A substitutional Cl impurity at the O site neighboring interstitial O in baddeleyite (ZrO2) (charge -2, spin 1/2, on the O site with 3 Zr at a mean 2.09 Å, about C1 symmetry, nucleus: Zr with 7 O at 2.06 to 2.28 Å, 3.15 Å from the atom with the most spin) was studied in HSE06 (remark: hardly checked against measurements for such a metal; much of the isotropic part may be the PAW potential's error; the isotropic part is numerically unsure by about 3 MHz; the orbital term is left out, and may be large; the isotropic part lacks core polarization), where its ⁹¹Zr isotropic hyperfine coupling constant equals 29.3 MHz.